Computed values

According to DD-PBE0 on HSE06 geometries, Os at the Ga position (Os_Ga) in wurtzite gallium nitride (charge +2, spin 1/2, about Cs symmetry, nucleus: Os with 4 N at 1.88 to 1.96 Å, part of the defect and with the most spin) has a site spin magnetisation (Voronoi-cell integration) of 0.612 electrons. According to HSE06 hybrid DFT, a F–Al defect pair (F_O–Al_Ge) in hexagonal germania (charge +1, spin 1/2, about C1 symmetry, nucleus: F with 1 Al at 1.77 Å and 1 Ge at 1.88 Å, part of the defect, 2.87 Å from the atom with the most spin) (remark: HSE06, which gave the structure, may spread the hole too far) has a site spin magnetisation (Voronoi-cell integration) of -0.001 electrons. According to DD-PBE0 on HSE06 geometries, a Si–Nb defect pair (Si_Zr–Nb_Zr) in monoclinic zirconium dioxide (P21/c, monoclinic) (charge 0, spin 1/2, about C1 symmetry, nucleus: Zr with 7 O at 2.03 to 2.31 Å, 3.94 Å from the atom with the most spin) has a site spin magnetisation (Voronoi-cell integration) of 0.005 electrons. At the r2SCAN on HSE06 geometries level, Lu on Hf's site next to Y on Hf's site in monoclinic HfO2 (P21/c) (charge -1, spin 1/2, about C1 symmetry, nucleus: Y with 7 O at 2.17 to 2.34 Å, part of the defect, 2.34 Å from the atom with the most spin) (remark: this charge is never the stable one) shows a site spin magnetisation (Voronoi-cell integration) of -0.006 electrons. At the HSE06 hybrid DFT level, a Co interstitial (Co_i) in diamond cubic silicon (Fd-3m, cubic) (charge 0, spin 1/2, about D3d symmetry, nucleus: Si with 4 Si at 2.35 to 2.36 Å, 3.55 Å from the atom with the most spin, mean of 6 alike) (remark: not HSE06's ground state) shows a site spin magnetisation (Voronoi-cell integration) of -0.001 electrons. According to r2SCAN on HSE06 geometries, Co on Ge's site in diamond-cubic Ge (Fd-3m) (at the measured lattice, charge 0, spin 1/2, about C3v symmetry, nucleus: Ge with 4 Ge at 2.45 to 2.47 Å, 3.97 Å from the atom with the most spin, mean of 6 alike) (remark: may be spin-contaminated) has a site spin magnetisation (Voronoi-cell integration) of -0.014 electrons. According to HSE06 hybrid DFT, La on Zr's site next to Y on Zr's site in HfZrO4 (Pc) (polar orthorhombic phase, Hf and Zr in alternate (001) planes, charge -1, spin 1/2, about C1 symmetry, nucleus: Y with 8 O at 2.14 to 2.92 Å, part of the defect, 2.23 Å from the atom with the most spin) (remark: this charge is never the stable one) has a site spin magnetisation (Voronoi-cell integration) of -0.007 electrons, a s-projected spin magnetization within the atom's PAW sphere of -0.002 electrons, an atomic p spin population ρp (PAW sphere) of -0.003 electrons, an integrated d spin density inside the atomic PAW sphere of -0.008 electrons and a f-orbital spin population in the atom's PAW sphere of 0.001 electrons. At the r2SCAN on HSE06 geometries level, P on Si's site next to Y on Hf's site in HfSiO4 (I41/amd) (charge +1, spin 1/2, about Cs symmetry, nucleus: Y with 8 O at 2.19 to 2.48 Å, part of the defect, 2.48 Å from the atom with the most spin) shows a site spin magnetisation (Voronoi-cell integration) of -0.004 electrons. According to PBEsol on HSE06 geometries, a W interstitial (W_i) in ZB gallium arsenide (charge +3, spin 3/2, about Td symmetry, nucleus: Ga with 4 As at 2.37 to 2.53 Å and 1 W at 2.69 Å, 2.69 Å from the atom with the most spin, mean of 4 alike) has a site spin magnetisation (Voronoi-cell integration) of 0.046 electrons. At the PBEsol on HSE06 geometries level, a Si–O defect pair (Si_C–O_C) in 4H-silicon carbide (4H polytype, charge +1, spin 1/2, on the hexagonal site of C and the quasi-cubic site of C, about Cs symmetry, nucleus: Si with 4 C at 1.85 to 1.88 Å, 2.93 Å from the atom with the most spin, mean of 2 alike) (remark: this charge is never the stable one) shows a site spin magnetisation (Voronoi-cell integration) of 0.022 electrons. At the r2SCAN on HSE06 geometries level, Cd at the Si position (Cd_Si) in low quartz (silica) (charge +2, spin 2, about C2 symmetry, nucleus: Si with 4 O at 1.60 to 1.63 Å, 3.44 Å from the atom with the most spin, mean of 2 alike) (remark: a lower, rearranged state exists; the ground state is unsure) shows a site spin magnetisation (Voronoi-cell integration) of -0.001 electrons. At the r2SCAN on HSE06 geometries level, Re at the Al position (Re_Al) in alpha-aluminum oxide (R-3c, rhombohedral) (charge +2, spin 1, about C1 symmetry, nucleus: O with 1 Re at 1.90 Å and 3 Al at 1.90 to 2.11 Å, 1.9 Å from the atom with the most spin) shows a site spin magnetisation (Voronoi-cell integration) of 0.094 electrons.